YSc2N3 (C2/m)
functional: DFT-PBE
smallest interatomic separation: 2.254 Å

B20 nickel monosilicide (P213)
functional: DFT-PBEsol
density of electronic states g(E) within roughly 0.4 eV on either side of the Fermi level: 0.355 states/eV per atom